formula & space group & method & B$_0$ [GPa] \\
\hline
VMo$_3$N$_4$ & P6$_3$mc & r²SCAN & 306 \\
ScRh3Al & C2/m & r²SCAN & 190 \\
Zn$_2$Ti$_3$O$_8$ & P6$_3$mc & r²SCAN & 164 \\
Ca$_5$Nb$_3$O$_{12}$ & P$\bar{1}$ & r²SCAN & 151 \\
Co2CuAl3 & P4/mmm & r²SCAN & 161 \\
CoIn2Te4 & Cm & r²SCAN & 27 \\
Fe2W2O9 & Cmc21 & r²SCAN+U & 26 \\
Ti$_3$Cr$_3$SnGeSi & P$\bar{6}$ & r²SCAN & 118 \\
TaFeSi & Pnma & PBEsol & 252 \\
Li$_3$MgFe$_4$As$_4$ & Pmm2 & r²SCAN & 63 \\
Ni3(PO4)2 & R-3m & r²SCAN+U & 177 \\
YCoSi$_2$ & R$\bar{3}$m & r²SCAN & 134 \\